formula & case & functional & remark & quadrupole coupling C_Q of ¹⁷O [MHz] & field-gradient asymmetry η \\
\hline
amorphous InGaZnO4 & O atom (bonded to 1 In, 1 Ga and 1 Zn; 2.98 Å from the defect) at an O vacancy (charge 0; the missing O was bonded to 2 In and 1 Zn; nearest metals Zn at 1.7 Å, In at 1.8 Å, In at 2.2 Å, Zn at 2.7 Å and Zn at 3.1 Å) & DFT-r2SCAN & such values missed their lab check; a learned potential made the glass & 5.64 & 0.73 \\